Within DFT-PBEsol, ScInAl2O6 in P-3m1 is found to have a bulk modulus of 202 GPa. Ba2Mg3Si in R-3m was studied in HSEsol, where its bulk modulus equals 32 GPa. Within DFT-r2SCAN, LuWO4 in Cmmm, No. 65 is found to have a bulk modulus of 207 GPa. LaY4Cd in P4/mmm was studied in DFT-PBEsol, where its bulk modulus equals 43 GPa. GaVO4 in I-4, No. 82 was studied in PET-OMat-S (machine-learned potential), where its bulk modulus equals 13 GPa. Within DFT-PBEsol, CaPd5Si in P4/mmm, No. 123 is found to have a bulk modulus of 140 GPa. Ti3InB in Pm-3m, No. 221 was studied in DFT-PBEsol, where its bulk modulus equals 135 GPa. Within DFT-PBEsol, Hf3Ti3Mo2WCu3 in Imm2 is found to have a bulk modulus of 165 GPa.